Task: estimate the DFT (r2SCAN) result for In(Ga)–H(i) in gallium mononitride (charge +1, atom: In with 4 N at 2.08 to 2.23 Å, part of the defect).
Answer: ground-state Bader charge of In 1.59 e

Task: estimate the r2SCAN on r2SCAN+rVV10 geometries result for an In atom (in a molecule with no bond to the surface; bonded to 3 C) of intact adsorbed InMe3 on H-covered Ru(0001) (θ = 1 ML, fcc sites) (surface concentration Γ = 0.99 nm⁻²).
Answer: ground-state Bader charge of In 1.17 e